α-quartz SiO2 in P3221, no. 154, point defect V_O, charge -1, spin 1/2, about C1 symmetry, nucleus: O with 2 Si at 1.58 to 1.70 Å, 1.7 Å from the atom with the most spin by DFT-HSE06 (remark: a lower, rearranged state exists) => isotropic hyperfine parameter a for ¹⁷O -109 MHz, ¹⁷O anisotropic HFCC A_aniso (A∥ = A_iso + 2A_aniso) -9.48 MHz, CQ(¹⁷O) -5.07 MHz, quadrupolar asymmetry parameter ηQ 0.33, net unpaired spin inside the atomic Voronoi polyhedron 0.078 electrons, site-projected net spin of s character (PAW sphere) 0.012 electrons
wurtzite ZnO in P63mc, Sn on Zn's site next to a vacancy of Zn, charge +1, spin 1/2, about C1 symmetry, nucleus: O with 3 Zn at 2.00 to 2.01 Å, with the most spin by r²SCAN on HSE06 geometries (remark: in a test radical the isotropic part was over 25% off the all-electron value) => isotropic hyperfine parameter a for ¹⁷O -68.4 MHz, ¹⁷O anisotropic HFCC A_aniso (A∥ = A_iso + 2A_aniso) -82.7 MHz
alpha-Al2O3, nearest-neighbor V_O–C_Al pair, charge 0, spin 1/2, about C1 symmetry, nucleus: O with 1 C at 1.47 Å and 3 Al at 1.90 to 2.21 Å, 1.47 Å from the atom with the most spin by DD-PBE0 on HSE06 geometries (remark: this charge is never the stable one) => isotropic hyperfine parameter a for ¹⁷O -10.5 MHz, ¹⁷O anisotropic HFCC A_aniso (A∥ = A_iso + 2A_aniso) -8.99 MHz, CQ(¹⁷O) -7.61 MHz, net unpaired spin inside the atomic Voronoi polyhedron 0.046 electrons
4H-SiC, nearest-neighbor O_C–N_C pair, 4H polytype, charge 0, spin 1/2, on the hexagonal site of C and the quasi-cubic site of C, about Cs symmetry, nucleus: O with 2 Si at 1.66 Å, part of the defect, 2.4 Å from the atom with the most spin by r²SCAN on HSE06 geometries (remark: this charge is never the stable one; in a test radical the isotropic part was over 25% off the all-electron value) => isotropic hyperfine parameter a for ¹⁷O -62.5 MHz, ¹⁷O anisotropic HFCC A_aniso (A∥ = A_iso + 2A_aniso) -12.3 MHz
monoclinic HfO2, nearest-neighbor V_O–Si_Hf pair, charge +1, spin 1/2, on the O site with 3 Hf at a mean 2.08 Å, about C1 symmetry, nucleus: O with 4 Hf at 2.16 to 2.29 Å, 5.89 Å from the atom with the most spin by DFT-HSE06 (remark: this charge is never the stable one) => isotropic hyperfine parameter a for ¹⁷O -19.5 MHz, ¹⁷O anisotropic HFCC A_aniso (A∥ = A_iso + 2A_aniso) -1.48 MHz, CQ(¹⁷O) -1.24 MHz, quadrupolar asymmetry parameter ηQ 0.36, net unpaired spin inside the atomic Voronoi polyhedron 0.013 electrons, site-projected net spin of s character (PAW sphere) 0.002 electrons
InGaZnO4 in P2/m, Sb on Ga's site, Ga and Zn ordered in rows, charge +1, spin 1/2, about Cs symmetry, nucleus: O with 1 Sb at 2.02 Å and 3 In at 2.25 to 2.27 Å, 2.02 Å from the atom with the most spin by r²SCAN on HSE06 geometries (remark: this charge is never the stable one; in a test radical the isotropic part was over 25% off the all-electron value) => isotropic hyperfine parameter a for ¹⁷O -86.9 MHz, ¹⁷O anisotropic HFCC A_aniso (A∥ = A_iso + 2A_aniso) -14.2 MHz
anatase (TiO2), point defect Fe_Ti, charge +2, spin 2, about Cs symmetry, nucleus: O with 1 Fe at 1.90 Å and 2 Ti at 2.16 to 2.33 Å, 1.9 Å from the atom with the most spin by DD-PBE0 on HSE06 geometries (remark: a lower, rearranged state exists) => isotropic hyperfine parameter a for ¹⁷O -13.9 MHz, ¹⁷O anisotropic HFCC A_aniso (A∥ = A_iso + 2A_aniso) -30.1 MHz, CQ(¹⁷O) -11.4 MHz, net unpaired spin inside the atomic Voronoi polyhedron 0.838 electrons
monoclinic ZrO2 in P21/c, no. 14, point defect Ti_Zr, charge +1, spin 1/2, about C1 symmetry, nucleus: O with 3 Zr at 2.03 to 2.21 Å, 2.78 Å from the atom with the most spin by PBEsol on HSE06 geometries (remark: a lower, rearranged state exists) => isotropic hyperfine parameter a for ¹⁷O -4.36 MHz, ¹⁷O anisotropic HFCC A_aniso (A∥ = A_iso + 2A_aniso) -9.29 MHz, CQ(¹⁷O) -1.29 MHz, net unpaired spin inside the atomic Voronoi polyhedron 0.059 electrons